First-principles data

| crystal | symmetry | system | functional | remark | result |
|---|---|---|---|---|---|
| P_Si–H complex near the SiO2/Si(001) interface (model 3) | - | 0.3 Å on the silicon side of interface no. 1 | HISS | one site in one model; the passivant doesn't stay bonded at the defect; not checked against measurements | passivation energy relative to H2 molecules (negative if exothermic) with the Fermi level at Si midgap -1.17 eV |
| monoclinic HfO2 | P21/c | Lu on Hf's site next to Ti on Hf's site, charge 0, spin 1/2, about C1 symmetry, nucleus: Hf with 7 O at 2.04 to 2.23 Å, 2.23 Å from the atom with the most spin | r²SCAN on HSE06 geometries | hardly checked against measurements for such a metal; the isotropic part lacks core polarization | isotropic hyperfine coupling constant of ¹⁷⁷Hf -13.9 MHz; axial part (A∥ − A_iso)/2 of the ¹⁷⁷Hf hyperfine tensor -0.55 MHz |
| amorphous ternary oxide containing gallium and zinc in a mole ratio of 1 to 2 | - | Zn atom (with a share of the trapped electrons; neighbours O at 1.90, 1.99 and 2.29 Å; nearest metal Zn at 2.40 Å; 1.69 Å from the defect) at an O vacancy (charge 0; the missing O was bonded to 1 Ga and 3 Zn; nearest metals Zn at 1.7 Å, Zn at 1.8 Å, Zn at 1.9 Å, Ga at 3.0 Å and Zn at 3.2 Å) | r2SCAN | not checked against measurements; a learned potential made the glass; includes a lasting rearrangement of the glass; with the core hole its sign may differ | Zn 1s binding energy shift in the initial-state approximation, relative to the Zn mean in the pristine film 0.64 eV; initial-state Zn 1s core-level binding energy shift relative to the same atom in the defect-free structure 0.34 eV |
| rutile (titanium dioxide) | - | rhenium at the titanium position (Re_Ti), spin-polarized, total moment 1 μB at charge state +2 and 2 μB at charge state +1, not the lowest-energy structure but a metastable one at charge state +1 | r²SCAN + one-dimensional multiphonon theory with HSE06 coupling | depends on the cell's size; the host also self-traps holes; from an extrapolated curve; depends on where the coupling is taken; such values missed their lab check badly, and real capture can be far faster | σ_p (direct multiphonon, 300 K, q = +1) 1.1e-17 cm² |
| Si–Si bond oxidation in Si(SiH3)F2-SiH3 (Si cluster model) by aqueous HO2⁻ | - | cluster-continuum, 1 added explicit waters, etchant at 1 M, stepwise oxidative path | PBE0-D3(BJ)/SMD//B3LYP-D4 | this method missed its lab check; with so few waters the separated reactants lie too high, so the etchant seems too reactive | Gibbs energy of the fourth transition state relative to the separated reactants (2 Si-O bonds form, Si-Si breaks, O-O breaks and H transfer, 25 °C) -40.1 kJ/mol; Gibbs free energy change from the separated reactants to the product complex at 25 °C -581.4 kJ mol⁻¹ |
| the third transition state in the aqueous cleavage of the Zr-O bond of Zr(OH)3-OZr(OH)3 (a cluster model of ZrO2) by HF | - | 4 further explicit waters, etchant at 1 mol/L, a path on which the metal first binds the new group; at this point: 2 H transfers | B3LYP-D4/C-PCM | - | r(Zr–O_leaving) 2.306 Å; magnitude of the imaginary frequency ν‡ 696 cm^-1 |
| H-capped Si0.5Ge0.5(100)-(2×1) surface (one H per dimer atom) to which 19.6 O per nm² have been added | - | recoil ejection of SiO from the surface, kick along the outward normal to the group SiO as a whole with ligands that it shared with its neighbours, which has 2 Si-O, 1 Si-Ge and 1 O-Si bonds to the surface and whose Si lies 4.75 Å below the highest atom, 1.22 nm² cell at 0 K | RPBE on r²SCAN geometries | not checked against measurements | unrelaxed removal energy of neutral SiO (all atoms fixed) 9.81 eV |
| zinc selenide | - | nitrogen at the selenium position (N_Se), defect charge of -1 | r²SCAN + T-matrix | not checked against measurements; the defect's scattering is probably a little low; a charged defect's resonance can depend on the cell's size | ν_res, lowest resonant scattering frequency of phonons, sharp or broad, from phase shifts 2.9 THz |
| N2H4(ads) → NH2NH(ads) + H(ads) on Rh(211) at a CH2CHCH2 precoverage of 2.8 nm⁻² | - | 1.07 nm² surface supercell | harmonic transition-state theory on rev-vdW-DF2 | this method missed its lab check on clean surfaces' barriers; the layer rearranges into a higher form than its reference, and a lower one may exist | log₁₀(k_−1/s⁻¹), reverse step, per site with θ = 1 for each reacting adsorbate, T = 300 °C 5.5 |
| the transition state of the gas-phase protolysis Ir(acac)3 + CH3OH → Ir(CH3O)(acac)2 + Hacac | - | singlet path; Hacac: acetylacetone (enol), acac: acetylacetonate | ωB97X-D3(BJ) | - | magnitude of ν_imag 138 cm^-1; sum of Hirshfeld charges on the atoms of the first reactant 0.17 e |
| HZO | #7 | complex formed by magnesium at the hafnium position and titanium at the hafnium position (Mg_Hf–Ti_Hf), polar orthorhombic phase, Hf and Zr in alternate (001) planes, charge 0, atom: Ti with 6 O at 1.84 to 2.29 Å, part of the defect | HSE06 ΔSCF on r²SCAN geometries | such values missed their lab check, which had only other elements | Ti 2p core-level binding energy shift relative to substitutional Ti on the Hf site in charge state 0 -0.28 eV |
| Al interstitial in a-GeSe | - | defect charge +1, E_F at mid-gap, mean over cells (lowest-energy site in each) | DD-PBE0 on r²SCAN geometries | not checked against measurements; a learned potential made the glass | solution energy with a gas-phase Al atom as reference -4.29 eV |
| silicon | - | interstitial titanium atom (Ti_i), charge 0, spin 1, about C3v symmetry, nucleus: Si with 4 Si at 2.33 to 2.41 Å and 1 Ti at 2.47 Å, 2.47 Å from the atom with the most spin, mean of 3 alike | r²SCAN on HSE06 geometries | the ground state is unsure; rough, as it's sensitive to the k-mesh; the isotropic part lacks core polarization | ²⁹Si isotropic hyperfine coupling constant 10.3 MHz; ²⁹Si anisotropic HFCC A_aniso (A∥ = A_iso + 2A_aniso) -1.50 MHz |
| amorphous In-Ga-Zn oxide (In:Ga:Zn = 2:1:3) | - | Zn atom (bonded to 4 O; 2.46 Å from the defect) at interstitial H (charge -1; as H on metal; nearest metals Zn at 1.6 Å, In at 1.9 Å, Zn at 2.4 Å, Zn at 2.5 Å and Ga at 2.9 Å) | HSE06 on r²SCAN geometries | such values missed their lab check; a learned potential made the glass; usually not the lowest form at this charge | QCC C_Q for Zn-67 14.2 MHz |
| aqueous cleavage of the Si-B bond of SiH2(OH)-BH3⁻ (a cluster model of boron-doped silicon) by HF with H3O⁺ | - | direct mechanism with no adduct intermediate, 3 additional explicit waters, preformed etchant complex at 1 mol/L | DLPNO-CCSD(T)/CBS//B3LYP-D4 plus ωB97M-V/SMD solvation | this method missed its lab check | G_rel of the reactant complex (RC) at 25 °C, with the infinitely separated reactants set to zero 5.0 kJ mol⁻¹; relative Gibbs free energy of transition state 1 (H transfer, 25 °C, separated reactants = 0) 65.1 kJ mol⁻¹; ΔG of the pre-cleavage intermediate measured from the separated reactants at 25 °C -14.2 kJ mol⁻¹; Gibbs energy of the second transition state relative to the separated reactants (Si-F forms, Si-B breaks and 2 H transfers, 25 °C) -8.1 kJ/mol; Gibbs free energy change from the separated reactants to the product complex at 25 °C -105.7 kJ mol⁻¹ |
| SiOCN glass (H atomic fraction 11%, model stoichiometry Si40O40N18C10H14) | - | reaction Si-C + HBr → Si-Br + H-C of one molecule with one Si-C bond, Si–C scission at a site chosen as representative, 1.86 Å bond, target Si bound to 2 O, 1 N and 1 C, leaving-group C to 2 H and 2 Si at 109°, 110° and 112° to the cleaved bond | r²SCAN on r²SCAN+rVV10 geometries | the same calculation in r2SCAN+rVV10 missed its lab check on reaction energies; the glass is a bond-switching model | reaction energy ΔE referenced to the isolated molecule and the bare glass, negative if favorable 0.31 eV |
| gallium nitride | - | tungsten at the gallium position (W_Ga), charge +2, spin 1/2, about Cs symmetry, nucleus: Ga with 4 N at 1.91 to 2.06 Å, 3.2 Å from the atom with the most spin, mean of 2 alike | HSE06 | - | ⁶⁹Ga quadrupolar coupling constant C_Q 37.0 MHz; electric field gradient asymmetry parameter 0.25; spin density integrated over the atom's Voronoi cell 0.004 electrons; l = 0 projected spin population in the atom's PAW sphere 0.002 electrons; local p-channel spin population (PAW-sphere projection) 0.002 electrons |
| Ta3B4 | Immm | - | r2SCAN | not checked against measurements | combined area of the spin-up and spin-down Fermi surfaces 28.8 Å⁻²; average carrier speed at the Fermi level 8.12 ×10⁵ m/s; N(E_F) 0.242 states/(eV atom) |
| transition state of sulfur in-diffusion at the scandium-terminated ScSi(010) surface | - | axes c < a < b, 1.7 S atoms/nm², between its most stable site on the surface and that up to 2.15 Å deep | rev-vdW-DF2 | run without spin, though it may be magnetic; a whole plane shifted sideways, so it may depend on the slab's size; the saddle leads to a state with a displaced host atom | S height above the topmost atoms of the clean surface -2.49 Å; minimum S–Si interatomic distance 2.14 Å; minimum S–Sc interatomic distance 2.41 Å; Bader charge on S -1.50 e |
| elementary step SiHCl3* → SiHCl2* + Cl* on CoSi2(111) (Si termination) with CH2CHCH2 pre-adsorbed at 6.3 per nm² | - | 1.12 nm² surface supercell | harmonic transition-state theory on RPBE//rev-vdW-DF2 | the surface itself rearranges; the layer rearranges into a higher form than its reference, and a lower one may exist; an adsorbed state may be short-lived; the search may have missed a lower arrangement of the layer; the barrier may be too low, as DFT didn't follow the whole path | log₁₀(k_−1/s⁻¹), reverse step, per site with θ = 1 for each reacting adsorbate, T = 300 °C -14.2 |
| (101) surface of α-cristobalite SiO2 with 4.9 Q³ silanols/nm² | - | band of the Si-O stretch of OH bonded to Si (2 modes per cell) at the reacting site after the step O-HfBr3* + NH3 → O-HfBr2(NH2)* + HBr (earlier: HfBr4 binds at O-H and loses Br as HBr), 1.6 nm² supercell | r²SCAN+rVV10 | such values missed their lab check in r2SCAN+rVV10; the product may have lower forms | ω_harm (intensity-weighted mean) 973 cm^-1; harmonic vibrational frequency upon H-to-D isotopic substitution 964 cm^-1 |
| amorphous ternary oxide containing indium and zinc in a mole ratio of 2 to 1 | - | O atom (neighbours Zn at 2.09 Å (which has 5 O), In at 2.13 Å (5 O), In at 2.18 Å (6 O), In at 2.19 Å (6 O)), defect-free, quenched sample 3, rearranged to a lower-energy structure, broadened by 1 eV, energy axis aligned to the experimental ZnO peak | r²SCAN with a full core hole | such values missed their lab check; a learned potential made the glass | O K-edge absorption threshold (taken at a cross-section of 0.25 Mb) 531.63 eV; centroid energy of the O K-edge absorption spectrum between 528 and 548 eV 538.33 eV; O K-edge NEXAFS peak position (1st of 3) 533.6 eV; energy of the 2nd of 3 maxima in the oxygen K-edge X-ray absorption spectrum 535.8 eV; O K-edge absorption peak energy (3rd of 3 peaks) 537.9 eV |
| beta-gallium oxide | #12 | rhenium at the gallium position (Re_Ga), Ga site surrounded by 4 O atoms averaging 1.84 Å away, m_tot(q = +4) = 0 μB, m_tot(q = +3) = 1 μB, q = +3 not in its ground-state configuration | HSE06 | one vibration describes it poorly; from an extrapolated curve; such barriers missed their lab check, and real ones can be far lower | classical electron capture barrier at charge +4 from the configuration coordinate diagram 1.22 eV |
| germanium | - | complex formed by substitutional aluminum and substitutional nitrogen (Al_Ge–N_Ge), at the measured lattice, charge -2, Cs symmetry, local vibrational mode: the 5th highest of 5, mainly a stretch of Ge-Al | r2SCAN | the cell may be too small | vibrational frequency in the harmonic approximation 318 cm^-1 |
| Rh(CH2CHCH2)(CO)2* → Rh(CO)2* + CH2CHCH2* step on a mixed Al/Rh-terminated RhAl(110) slab carrying 4.0 co-adsorbed C2H5 per nm² | - | 1.01 nm² surface supercell | optB88-vdW//rev-vdW-DF2 | the same calculation in rev-vdW-DF2 missed its lab check on clean surfaces' barriers; the layer rearranges into a higher form than its reference, and a lower one may exist; DFT didn't follow the whole path | intrinsic activation energy of the surface step, from the adsorbed reactant 1.31 eV |
| amorphous phase of In-Ga-Zn-O with 10:1:1 cation stoichiometry | - | O atom (neighbours In at 2.16 Å (which has 6 O), In at 2.16 Å (6 O), In at 2.18 Å (6 O), In at 2.19 Å (5 O); 3.65 Å from the defect) at an O vacancy (charge +2; the missing O was bonded to 2 In and 1 Ga; nearest metals Ga at 2.1 Å, In at 2.4 Å, In at 2.4 Å, Zn at 2.9 Å and In at 3.5 Å) | LAK with a full core hole on r²SCAN geometries | such values missed their lab check; a learned potential made the glass | O K-edge onset energy relative to that of the same atom in the defect-free cell -0.18 eV; change in oxygen K-edge X-ray absorption centroid energy from that of the same atom without the defect -0.03 eV |
| the reaction CH2N* → CH2* + N* on Al-terminated NiAl(100) | - | - | optB88-vdW//rev-vdW-DF2 | not checked against measurements | reaction energy E_rxn, non-interacting separate adsorbates -1.10 eV |
| perovskite CaTiO3:Ba,Hf (1 Ba_Ca + 1 Hf_Ti per 8 f.u.) | - | one special quasirandom structure, stress-free, space group P1, pseudo-cubic axes ordered a ≤ b ≤ c | PBEsol on r²SCAN+rVV10 geometries | not checked against measurements | a-axis Born effective charge averaged over the Ca atoms 2.53 e; site-averaged b-axis Born effective charge of calcium 2.53 e; mean Z*_cc(Ca) 2.53 e; a-axis Born effective charge averaged over the Ba atoms 2.64 e; site-averaged b-axis Born effective charge of barium 2.85 e; mean Z*_cc(Ba) 2.67 e |
| YAl3N4 | Cm | vanadium (V, which isn't a vacancy) on Al's site, an ordered alloy, on the 2a site with 4 N neighbours at a mean 1.95 Å | HSE06 | - | nearest-neighbor V-N distance (charge state -1) 2.02 Å; V displacement from the ideal lattice site, charge state -1 0.10 Å |
| a bilayer of GaSe-type GaInS2 (S-In-Ga-S from the bottom) on HfSe2 in AbC BccB stacking | - | sites lettered from the bottom, anions in capitals, strained to a common lattice | LDA | not checked against measurements | energy relative to AbC AbbA stacking 20.83 meV per unit cell; interlayer separation measured between the facing planes of atoms 2.987 Å; electrostatic potential of the top vacuum region relative to the bottom one 318.9 mV; rigid-layer shear mode frequency 11.0 cm^-1; layer-breathing mode (LBM) frequency for rigid layers 28.8 cm^-1 |
| aluminum arsenide | #216 | stretched along [100] with all other stress components relaxed to a constant 8 GPa hydrostatic pressure, stress and strain in excess of their hydrostatic values | HSE06 on r²SCAN geometries | not checked against measurements; a rough estimate, from a coarse k-mesh; in r2SCAN an instability sets in before the peak | ideal strength in tension, estimated at the strain where the r2SCAN stress peaks 32.1 GPa |
| a-InGaZnO4 at a low density of 4.75 g/cm³ | - | O atom (neighbours Ga at 1.83 Å (which has 4 O), Zn at 1.88 Å (4 O), In at 2.26 Å (5 O); 3.76 Å from the defect) at an O vacancy holding two H (charge 0; as two H on metals; the missing O was bonded to 1 In and 3 Zn; nearest metals Zn at 1.8 Å, In at 1.9 Å, Zn at 2.0 Å, Zn at 3.2 Å and Zn at 3.2 Å) | r2SCAN | not checked against measurements; a learned potential made the glass; includes a lasting rearrangement of the glass; with the core hole its sign may differ | O 1s binding energy shift in the initial-state approximation, relative to the O mean in the pristine film -0.92 eV; initial-state O 1s core-level binding energy shift relative to the same atom in the defect-free structure -0.99 eV |